Calculated properties

When Te$_{\mathrm{Cu}}$ (site 1 of 2) in enargite-type Cu$_3$PS$_4$ (site fraction 1/12) is calculated with PBEsol, the substitutional energy is 2.89 eV. When Rh substituting for Al (site 2 of 2) in D022 VAl3 (space group I4/mmm) (1 in 27) is calculated with MS1 (remark: doubtful: it includes the strain energy of another functional's geometry), the substitutional energy is -0.47 eV.